tetragonal (P42/nmc) HfO2 with Sc on 6.25% of the cation sites and compensating vacancies on 1.56% of the O sites, stress-free, one quasi-random Hf30Sc2O63 cell / DFT-HSE06 (remark: not checked against measurements) / mean optical permittivity 4.43
t-ZrO2:Y (P42/nmc) with 6.25% Y on the cation sublattice and 1.56% charge-compensating V_O on the O sublattice, coherent with the (001) plane of the polar phase at -2% biaxial strain, in its own most stable orientation, one SQS supercell (Zr30Y2O63) / DFT (LDA) (remark: not checked against measurements) / mean optical permittivity 5.51